1. Ba3In3Ga2 [P63/mmc], neutral interstitial nitrogen (N(i)), 32-atom supercell, referenced to the pure elements: PET-OMat-S (machine-learned potential) E_f -0.05 eV
2. AuTlSb [Pna21], neutral gold-site vacancy (V(Au)) (site 2 of 2), 24-atom supercell, referenced to the pure elements: GGA-PBEsol E_f 0.69 eV
3. InAl5P2As4 [P1], neutral arsenic-site vacancy (V(As)) (site 3 of 4), 24-atom supercell, referenced to the pure elements: PET-OMat-S+D3(BJ) (machine-learned potential) E_f 3.36 eV
4. Ga8P2As3Sb3 [Pm], neutral gallium-site vacancy (V(Ga)) (site 4 of 8), 32-atom supercell, referenced to the pure elements: r²SCAN+SOC (remark: doubtful: it includes the strain energy of another functional's geometry) E_f 2.88 eV
5. Co3AuSb12 [R-3], neutral gold-on-antimony antisite (Au(Sb)) (next to 2 Co), 32-atom supercell, referenced to the pure elements: r²SCAN E_f 0.78 eV
6. La4IrSe2S [P2/m], neutral Se-on-S antisite, 32-atom cell, from the pure elements: HSE (remark: doubtful: it includes the strain energy of another functional's geometry) E_f 0.29 eV
7. GaAl3PAs3 [Pmm2], neutral phosphorus-on-gallium antisite (P(Ga)), 32-atom supercell, referenced to the pure elements: HSE (remark: doubtful: it includes the strain energy of another functional's geometry) E_f 3.04 eV
8. Nb4Pt5Ge5 [P1], neutral interstitial oxygen (O(i)), 28-atom supercell, referenced to the pure elements: GGA-PBEsol (remark: doubtful: it relaxed to a cell whose proportions differ from the given one's by over 8%) E_f -1.43 eV
9. VZn7 [Fm-3m], neutral zinc-on-vanadium antisite (Zn(V)), V-rich environment, 32 atoms per supercell: r²SCAN+D3(BJ)-ATM (remark: doubtful: the cells may be in different spin or electronic states, so their differences needn't come from the stated change) E_f 0.75 eV
10. Sc3In3AlN7 [R3m], neutral aluminum-on-scandium antisite (Al(Sc)) (site 3 of 3), 42-atom supercell, referenced to the pure elements: GGA-PBEsol E_f 1.92 eV
11. Pb3TiSn2O9 [P3m1], neutral Sn vacancy (site 1 of 2), 30-atom cell, from the pure elements: SevenNet-l3i5 (machine-learned potential) E_f 8.49 eV
12. Mg4La2IrCu [Amm2], neutral interstitial oxygen (O(i)), 24-atom supercell, referenced to the pure elements: SevenNet-l3i5 (machine-learned potential) E_f -4.60 eV
13. Mg3Ru2Ga3 [P-62m], neutral Ga-on-Mg antisite, 24-atom cell, from the pure elements: r²SCAN E_f -0.01 eV
14. LaRhSiN [P4/nmm], neutral lanthanum-on-rhodium antisite (La(Rh)), 32-atom supercell, referenced to the pure elements: GGA-PBEsol E_f 5.40 eV
15. MgP2 [Pna21], neutral magnesium-site vacancy (V(Mg)), Mg-rich environment, 48 atoms per supercell: r²SCAN E_f 3.94 eV
16. Hf2Pd9Bi [P4/mmm], neutral interstitial carbon (C(i)), 24-atom supercell, referenced to the pure elements: TM (remark: doubtful: it includes the strain energy of another functional's geometry) E_f 2.56 eV
17. LaTl2P2S7 [C2/m], neutral phosphorus-site vacancy (V(P)) (next to 4 S), 24-atom supercell, referenced to the pure elements: GGA-PBEsol E_f 3.05 eV
18. YbMgSn [P31m], neutral ytterbium-site vacancy (V(Yb)), 27-atom supercell, referenced to the pure elements: MS-PBEl (remark: doubtful: it includes the strain energy of another functional's geometry) E_f 2.85 eV
19. YAlSi [P31m], neutral yttrium-site vacancy (V(Y)), 54-atom supercell, referenced to the pure elements: GGA-PBEsol E_f 3.14 eV
20. Cd4ZnS4Te [Cm], neutral cadmium-site vacancy (V(Cd)) (site 2 of 4), 30-atom supercell, referenced to the pure elements: r²SCAN+SOC (remark: doubtful: it includes the strain energy of another functional's geometry) E_f 1.78 eV
21. Sr2Au6AgZn [C2/m], neutral gold-site vacancy (V(Au)) (site 1 of 2), 30-atom supercell, referenced to the pure elements: r²SCAN E_f 0.61 eV
22. MgZn3O4 [P21/m], neutral oxygen-site vacancy (V(O)) (next to 2 Mg and 4 Zn), 32-atom supercell, referenced to the pure elements: GGA-PBEsol E_f 4.78 eV
23. Sr2Cu4Ga3Sn [P-4m2], neutral copper-site vacancy (V(Cu)) (site 1 of 3), 30-atom supercell, referenced to the pure elements: GGA-PBEsol E_f 0.64 eV
24. GaB4P4Sb [I-4], neutral phosphorus-site vacancy (V(P)), 30-atom supercell, referenced to the pure elements: N12 (remark: doubtful: it includes the strain energy of another functional's geometry) E_f 4.69 eV